We ran transition-state theory on r²SCAN+rVV10 on a single nickel adatom at a close-packed step of Ag(100) (remark: this method missed its lab check on barriers; the adatom is metastable, as it's lower once it enters or rearranges the surface; functionals disagree on its spin; the prefactor is assumed, and may be tenfold off) and found that its exchange rate per path for step descent at 25 °C is 1.7e+07 s⁻¹, its exchange rate per path for step descent at 100 °C is 2.1e+08 s⁻¹, its exchange rate per path for step descent at 250 °C is 3.5e+09 s⁻¹ and its exchange rate per path for step descent at 400 °C is 1.7e+10 s⁻¹.